wurtzite ZnO in P6_3mc, #186, nitrogen substituting for oxygen (NO), N doping level: 25% by PBEsol0 -> computed widest gap in the density of states around EF 0.847 eV, computed E_gap (HOMO-LUMO) 0.000 eV; vs lab value: undoped ZnO (P63mc): band gap 3.2 eV (bulk)
PtLi2 in P6/mmm, #191, (11-20) face, slab thickness = 12.5 Å by PBEsol -> density of states within about 0.2 eV of the Fermi energy 0.262 states/eV per atom
BiMgLi2 in P4/mmm, #123 by PBE -> K0 31 GPa
Sn3HfO8 in I-42m, #121 by MACE-MPA-0+D3(BJ) (machine-learned potential) -> V/N 11.5 Å^3/atom
L10 NiPt in P4/mmm by PET-OMat-S (machine-learned potential) -> V/N 13.3 Å^3/atom
AlGa2ScO6 in R3, #146 by MACE-MPA-0 (machine-learned potential) -> V/N 10.1 Å^3/atom
TiNbAl6 in P4/mmm, Sn substituting for Al (next to 8 Al and 4 Nb), 1 in 24 by r2SCAN -> density of states within about 0.4 eV of the Fermi energy 0.278 states/eV per atom
AlGaIn2N4 in P3m1, #156, (11-20) face, slab thickness = 5.1 Å by PBE -> mean nearest-neighbor separation 1.937 angstrom, film thickness (nucleus to nucleus) 3.677 angstrom, minimum nearest-neighbour distance 1.812 angstrom